DFT results

We ran r2SCAN meta-GGA on an O atom (bonded to 2 In and 1 Ga; 3.91 Å from the defect) at interstitial H (charge +1; as a hydroxyl; nearest metals Ga at 2.4 Å, Ga at 2.7 Å, Ga at 2.7 Å, Ga at 3.4 Å and In at 3.5 Å) in amorphous In-Ga-Zn-O (In:Ga:Zn = 2:3:1) (remark: such values missed their lab check; a learned potential made the glass) and found that its quadrupole coupling C_Q of ¹⁷O is 4.49 MHz and its field-gradient asymmetry η is 0.66. When a S-on-Ge substitution (SGe) in zinc-blende GeSi (ordered approximant, 1×10²⁶ neutral defects/m³) is calculated with r²SCAN + T-matrix and Boltzmann transport (remark: this method missed its lab check; rough, as its electronic state depends on the k-points; the real, disordered material conducts heat much less well; rough, as a distortion around the defect is nearly unstable; sensitive to a small gap between the defect's levels), the mean phonon-defect scattering rate (0.5 THz) is 1.8 ns⁻¹, the mean phonon-defect scattering rate (1 THz) is 94 ns⁻¹, the mean phonon-defect scattering rate (1.5 THz) is 480 ns⁻¹, the mean phonon-defect scattering rate (2 THz) is 140 ns⁻¹, the mean phonon-defect scattering rate (3 THz) is 91 ns⁻¹ and the mean phonon-defect scattering rate (4 THz) is 85 ns⁻¹.